Simulation summary

According to LAK ΔSCF on r2SCAN geometries, an N atom (bonded to 5 Ti at 1.98 to 2.35 Å; 2.5 Å from the defect's centre; in the electrode's outer plane) at interstitial N (1.7 Å into the monoclinic HfO2(010) from the electrode's outer plane) in a stack of MIM structure with a monoclinic HfO₂(010) dielectric, TiN(001) electrodes and 3.7 × 10¹⁴ cm⁻² of excess O (remark: atoms' shifts narrowly missed their lab check; one small model of the interface; includes a wider rearrangement of the stack) has a N 1s XPS peak position in binding energy (EF = 0, calibrated to one measured peak) of 396.26 eV and a N 1s binding energy shift with respect to the average peak position within the electrode without the defect of -0.84 eV.
According to DLPNO-CCSD(T)/CBS//B3LYP-D4 plus ωB97M-V/SMD solvation, the conversion of Si(CH₃)(OSiH₃)₃ and H₂O to Si(OH)(CH₃)(OSiH₃)₂ and SiH₃(OH) in an aqueous medium (undissociated molecules at 1 mol/L in pure water, no explicit solvent) (remark: checked against only a few measurements) has a free-energy change ΔG from reactants to products at 25 °C of 7.1 kJ mol⁻¹.
At the r2SCAN+rVV10 level, unsupported defect-free monolayer hexagonal BN carrying a single neon atom (at the transition state for passing through) (remark: bonds of the sheet break open) shows a highest harmonic wavenumber of the guest with the sheet frozen of 674 cm⁻¹, a 2nd highest guest harmonic frequency in the rigid-sheet approximation of 340 cm⁻¹ and an imaginary vibrational frequency along the pathway with the membrane atoms frozen of 255 cm⁻¹.
At the DFT (PBEsol) level, a random distribution of Cu on the Al sublattice of Al₂Cu (I4/mcm, tetragonal) (11.9 per 100 lattice sites, or 18% of the Al sites) (remark: the lattice partly rebuilt itself on relaxing; a cell changed shape, which a film might not allow) shows a density of 5.19 g/cm³ and a relative volume difference from the pristine crystal with the same number of sites (uncertain by 0.5 percentage points or more) of -3.9 %.
At the r2SCAN+rVV10 level, a C atom (in C2H5S; bonded to 2 H, C and S) of the adsorbed product of the step OH* + EtSH → SEt* + H2O on SiO₂(101) (α-cristobalite, single SiOH: 4.9 nm⁻²) (coverage 0.61 per nm²) (remark: the product may have lower forms) shows a length of the C–H bond of 1.09 Å, a bonded C–C distance of 1.52 Å, a length of the C–S bond of 1.85 Å and a height relative to the topmost heavy atom of the surface before adsorption of 1.2 Å.
According to r2SCAN+rVV10//rev-vdW-DF2, Rh(CH3C(O)CHC(CH2)O)(acac)2 adsorbed on Rh(111) precovered with 23.5 B per nm² (1.57 nm² cell, acac: acetylacetonate) (remark: the same calculation in rev-vdW-DF2 missed its lab check on clean surfaces; the surface itself rearranges; the layer rearranges into a higher form than its reference, and a lower one may exist; the layer has a lower arrangement that the search missed; the search may have missed a lower arrangement of the layer; the slab's lower magnetic state isn't used) has a formation energy taking Rh(s), CH₄(g), H₂O(g) and H₂(g) as the reference states of 14.55 eV and an adsorption energy difference from the bare surface (positive if weaker) of 0.10 eV.
At the rev-vdW-DF2 level, adsorbed CHC on Al₃Sc(111) (mixed Al/Sc termination, Al precoverage 13.8 nm⁻²) (1.16 nm² cell) shows a q_ads (Bader) of -3.17 e, a ΔΦ_ads of -0.15 eV and an upper end of the adsorbate's harmonic vibrational spectrum of 2943 cm⁻¹.
According to DFT (r2SCAN), an O atom (bonded to 1 In and 3 Ga; 3.57 Å from the defect) at interstitial H (charge -1; as H on metal; nearest metals In at 1.7 Å, Zn at 3.0 Å, Ga at 3.2 Å, Zn at 3.4 Å and Zn at 3.5 Å) in a-InGaZnO₄ cooled at a rate of 270 × 10¹² K/s (remark: not checked against measurements; a learned potential made the glass; usually not the lowest form at this charge; without the cell's charged background, about 0.2 eV higher per unit of positive charge; with the core hole its sign may differ) has an initial-state chemical shift of the O 1s binding energy from its mean in the defect-free film of 0.99 eV and an initial-state contribution to the O 1s binding energy shift, referenced to the same atom with no defect present of 0.10 eV.
At the r2SCAN+rVV10//rev-vdW-DF2 level, O adatom on Ru(0001) already carrying 5.9 I atoms/nm² (1.02 nm² cell) (remark: the same calculation in rev-vdW-DF2 missed its lab check on clean surfaces) shows a formation energy relative to H₂O(g) and H₂(g) of -0.05 eV and an adsorption energy difference from the bare surface (positive if weaker) of 0.67 eV.
According to DFT (r2SCAN), buckhornite (AuBiPb₂Te₂S₃) (r2SCAN structure, axes a < c < b) (remark: without dispersion, so weakly bound layers or chains may lie too far apart) has a ρ₀λ product along a (constant mean free path approximation) of 53.2 ×10⁻¹⁶ Ω m², a ρλ along the b axis at constant λ of 68.5 ×10⁻¹⁶ Ω m², a (ρ₀λ)_c, constant mean free path of 28600 ×10⁻¹⁶ Ω m² and a ρ×λ figure of merit (constant mean free path, from the isotropic average of the conductivity tensor) of 89.7 ×10⁻¹⁶ Ω m².
According to DFT (r2SCAN), an isolated 3.92 nm thick (111) slab of Cu (Fm-3m, cubic) (19 atomic layers, 300 K, current along [10-1]) (remark: not checked against measurements) has a ballistic conductance per unit width of 58.8 G₀/nm, a ballistic electrical conductance divided by cross-section area of 1.16 ×10¹⁵ S/m², a bulk-normalized ballistic conductance per area of 0.989 and a conductivity ratio σ/σ_bulk assuming equal, constant relaxation times of 0.931.
According to scalar-relativistic CCSD(T), an isolated neutral S–Y atom pair (lowest electronic state found, classical scattering by the repulsive part of the potential, by centre-of-mass energy) (remark: not checked against measurements; less sure, as one determinant describes the pair poorly) has a momentum-transfer cross section at 100 eV of 4.06 Å², a momentum-transfer cross section at 300 eV of 2.41 Å², a momentum-transfer cross section at 1000 eV of 1.15 Å² and a momentum-transfer cross section at 3000 eV of 0.550 Å².
According to scalar-relativistic r2SCAN, an isolated neutral Cr–As atom pair (lowest electronic state found, spin-unrestricted) has an expectation value of S² at a separation of 1.2 Å of 8.78, an expectation value of S² at a separation of 1.3 Å of 8.78, an expectation value of S² at a separation of 1.4 Å of 3.81, an expectation value of S² at a separation of 1.5 Å of 3.84, an expectation value of S² at a separation of 1.6 Å of 3.91 and an expectation value of S² at a separation of 1.8 Å of 4.22.
At the LAK on r2SCAN geometries level, an O atom (bonded to 2 In and 1 Ga at 1.86 to 2.13 Å) in amorphous In-Ga-Zn-O (In:Ga:Zn = 3:1:2) (defect-free, quenched sample 5) (remark: such values missed their lab check; a learned potential made the glass) shows a C_Q(¹⁷O) of 4.18 MHz.
According to HSE06 (relaxed in HSE06), one excess H2O in molecular or dissociated (2 OH) form in a-InGaZnO (In/Ga/Zn = 1/3/2) (at a site beside a void where it rests at charge 0 as two hydroxyls, with O bonded to Ga at 1.81 Å, Zn at 1.97 Å, and O bonded to Ga at 1.91 Å, Ga at 2.05 Å, Zn at 2.24 Å, Fermi level at the conduction band minimum, against water vapour) (remark: a learned potential made the glass; not checked against measurements, and a related check on crystals missed; without dispersion; one site in one model) has a formation energy of the defect in the 0 charge state of -0.58 eV.
At the harmonic transition-state theory on r2SCAN+rVV10//rev-vdW-DF2 level, the reaction I2* → 2 I* on Si-terminated PtSi(011) (axes b < a < c) (remark: the same calculation in rev-vdW-DF2 missed its lab check on barriers; no saddle, as the path falls straight to the products; a reactant or product has no intact minimum) shows a log₁₀(k_−1/s⁻¹), reverse step, per site with θ = 1 for each reacting adsorbate, T = 300 °C of 4.5.